crystal, space group, case, functional, remark, result
pristine Cu(110) after an uptake of 16.7 N atoms nm⁻², -, "recoil ejection of N from the surface, N atom 0.05 Å below the topmost atom, with 4 N-Cu bonds to the surface, recoil along the outward surface normal, 0.72 nm² cell, 0 K", r2SCAN molecular dynamics, this method missed its lab check on differences between elements' cohesive energies, threshold recoil energy 5.99 eV; ratio of the threshold recoil energy to the frozen-atom removal energy 1.06
4H-carborundum, -, "Al_{Si}–C_{i} complex, polytype 4H, total charge Q = +3, local symmetry Cs", r2SCAN meta-GGA, further local modes may be missing, mean distance from C to 2 C neighbours (for the defect's C) 1.333 Å; mean distance from Al to 2 C neighbours (for the defect's Al) 1.870 Å; net spin moment 0 μB
H-covered Ge(001)-2×1, -, "reaction Si2H6(g) + H* → Si2H5* + H2(g) (exchange with a surface group; the molecule's Si atom gives one of its own H atoms to the leaving group, and takes the surface's) at a surface Sn atom next to Ge, 2.56 nm² cell", r2SCAN+rVV10, not checked against measurements, "activation barrier (from the adsorbed state) 2.17 eV; transition-state energy (relative to the separated reactants) 1.82 eV; reverse barrier (from the adsorbed products) 2.42 eV; overall barrier (largest rise from any state to a later one, desorption included) 2.17 eV"
otherwise hydrogen-terminated Si(001) 2x1 surface with rebonded SB-type steps, -, "reaction SiH2Cl2(g) → SiH2Cl* + Cl* (dissociative adsorption) at two neighbouring rebonded atoms at a step's foot (bare Si and bare Si), 4.73 nm² surface cell", r2SCAN+rVV10, not checked against measurements, adsorption energy before reaction (negative if bound) -0.35 eV; reaction energy (from the separated reactants to the product) -2.54 eV
reaction Ru(C2H5)Cp(CO)2* → RuCp(CO)2* + C2H5* on Ru(10-15) precovered with 8.9 O per nm², -, surface cell area 1.69 nm², r2SCAN+rVV10//rev-vdW-DF2, "the same calculation in rev-vdW-DF2 missed its lab check on clean surfaces' barriers; the layer has a lower arrangement that the search missed; the program warned about an electronic state; the layer rearranges into a higher form than its reference, and a lower one may exist; the search may have missed a lower arrangement of the layer; it binds differently on the clean surface", "energy of the transition state less that on the clean surface, both relative to the gas 1.71 eV"
CH4 adsorbed on a fluorinated hexagonal La2O3(0001) surface carrying 15.0 F atoms per nm², -, "adsorbed without dissociation, 0.83/nm²", r2SCAN+rVV10, "one of several forms of this termination; the surface is metastable, as it has a lower form", net Bader charge on the adsorbate 0.02 e; vacuum level shift on adsorption -0.26 eV
wurtzite GaN, P63mc, "Mg on Ga's site next to Mn on Ga's site, charge +1, spin 1, about Cs symmetry, nucleus: Ga with 4 N at 1.89 to 2.06 Å, 3.24 Å from the atom with the most spin, mean of 2 alike", DD-PBE0 on HSE06 geometries, -, quadrupole coupling eQVzz/h of ⁶⁹Ga 31.0 MHz; net spin on the atom (in its Voronoi cell) 0.008 electrons
reaction Ti(N(CH3)2)2Cl2* + H* → Ti(N(CH3)2)2Cl* + HCl* on Si-terminated C54-TiSi2(111) precovered with 13.9 H per nm², -, surface cell area 1.36 nm², r2SCAN+rVV10//rev-vdW-DF2, "the same calculation in rev-vdW-DF2 missed its lab check on clean surfaces' barriers; the surface itself rearranges; the barrier may be too high, as the path starts above the reactants' lowest state; the layer rearranges into a higher form than its reference, and a lower one may exist; may include a further rebuilding of the surface", activation barrier from the separately adsorbed reactants 2.34 eV